Simulation summary

We ran HSE06 on oxygen interstitial near the heterointerface of an amorphous HfO2 film on amorphous InGa3Zn2O8 (4.1 Å from interface 2 in a-HfO2, coordinated by 2 Hf and 1 O in the 0 charge state and by 5 Hf in the -2 charge state) (remark: one site in one model) and found that its total spin magnetization in charge state 0 is 0.00 μB, its closest-neighbor bond length of the O atom, to another O, charge state 0 is 1.444 angstrom and its partial charge of the oxygen atom from intrinsic atomic orbitals, charge state 0 is -0.39 e.